DFT results

formula  method  remark  ΔE_v (film relative to the substrate) [eV]  ΔE_c (film relative to the substrate) [eV]
AgInS2(110) [I-42d]/ZnSiAs2(110) [I-42d] heterojunction  HSE  not checked against measurements  -0.85  -1.08
Pmc21 InGaN2(010) [wurtzite (10-10)] on R-3m RbTmO2(10-14)  r2SCAN+rVV10 with HSE06 band edges  4f levels left out  1.42  -2.11
MoO3(100) [Pnma]/ZnSe(110) [F-43m] heterojunction  r2SCAN+rVV10 with HSE06 band edges  -  -2.97  -2.11
Pnma CaZrO3(010) on P4mm BaTiO3(100)  r2SCAN+rVV10 with HSE06 band edges  -  -0.53  1.82
CuBr(110) [F-43m]/Si(110) [Fd-3m] heterojunction  HSE  not checked against measurements  -0.63  0.42
HfO2(111) [Fm-3m]/InSe(0001) [P6_3/mmc] heterojunction  r2SCAN+rVV10 with HSE06 band edges  -  -2.26  2.05
OsAl2(001) [I4/mmm]/CuScO2(10-10) [P6_3/mmc] heterojunction  r2SCAN+rVV10 with HSE06 band edges  -  1.45  -1.17
AlInP2(100) [P-4m2] [zincblende (110)]/CdBr2(0001) [P6_3mc] [4H polytype] heterojunction  r2SCAN+rVV10 with HSE06 band edges  -  2.18  0.48
InGaSb2(112) [P-4m2] [zincblende (110)]/AgAlTe2(110) [I-42d] heterojunction, coincidence cell 2  r2SCAN+rVV10  not checked against measurements  0.75  -0.98
SrBi2O4(100) [C2/m]/ZnSnAs2(110) [I-42d] heterojunction  r2SCAN+rVV10 with HSE06 band edges  -  -2.43  0.46
Nb2O5(100) [C2/c]/Sr4P2O(101) [I4/mmm] heterojunction  r2SCAN+rVV10 with HSE06 band edges  -  -3.34  -1.14
Cu3VSe4(100) [P-43m]/C(100) [Fd-3m] heterojunction  r2SCAN+rVV10 with HSE06 band edges  -  0.66  -2.94
PbSb2O6(11-20) [P-31m]/MnO2(101) [P4_2/mnm] heterojunction  r2SCAN+rVV10 with HSE06 band edges  -  0.35  1.79
P-4m2 Ga2AsP(112) [zincblende (110)] on Ia-3 Y2O3(110)  r2SCAN+rVV10 with HSE06 band edges  -  3.56  -0.36
ThOSe(001) [P4/nmm]/TiCoSb(100) [F-43m] heterojunction  r2SCAN+rVV10 with HSE06 band edges  -  -0.70  -0.78
ZnO(11-20) [P6_3mc]/RbAgO(101) [I4/mmm] heterojunction  r2SCAN+rVV10 with HSE06 band edges  -  -1.55  -1.91